crystal  space group  case  functional  remark  result
amorphous oxide with a metal composition of In:Ga:Zn = 1:1:4  -  In atom (with a share of the trapped electrons; neighbours O at 2.13, 2.13 and 2.18 Å; nearest metal Ga at 2.65 Å; 3.42 Å from the defect) at interstitial H (charge -1; as a hydroxyl; nearest metals Zn at 2.5 Å, Zn at 2.7 Å, Zn at 2.8 Å, Zn at 2.8 Å and Ga at 3.0 Å)  LAK ΔSCF on r2SCAN geometries  not checked against measurements; a learned potential made the glass; metals trap two of the electrons, and in HSE06 such forms are almost never as stable as charge +1; without the cell's charged background, about 0.2 eV higher per unit of positive charge  EB(In 3d) − ⟨EB(In 3d, defect-free film)⟩ 0.14 eV
MgO  Fm-3m  B on Mg's site next to Li on Mg's site, in its lowest form at each charge  HSE06  the supercell may bias an open shell's anisotropy; not checked against measurements  minimum principal component of the elastic dipole tensor, charge state +1, Fermi level at the valence band maximum (positive for expansion) -1.1 eV; intermediate principal value of the elastic dipole tensor (positive = expansive) for charge state +1, Fermi level at the VBM -0.3 eV; maximum eigenvalue of the elastic dipole tensor Pij for q = +1 and EF = E_VBM (positive = expansive) 7.2 eV
gaseous Si(SiH3)  -  name: (silyl)silicon  G0W0@ωB97X-D3(BJ)//ωB97X-D3(BJ)  not checked against measurements  binding energy of occupied level 7, counted from the highest, with levels of like energy grouped 18.1 eV
hexagonal gallium nitride  -  Ru at an interstitial site (Ru_i), charge 0, atom: Ga with 3 N at 1.89 to 2.16 Å and 1 Ru at 2.25 Å, 2.2 Å from the defect  PBEsol ΔSCF on r2SCAN geometries  such values missed their lab check, which had only other elements; the ground state's spin is unsure  ΔBE(Ga 2p) vs. defect-free bulk -0.18 eV